A neutral tantalum vacancy in ordered Ta₀.₅Nb₀.₅C (P3m1) (36-atom cell, chemical potentials of the pure elements) was studied in PBE (remark: doubtful: it includes the strain energy of another functional's geometry), where its defect formation enthalpy ΔHf equals 4.0 eV.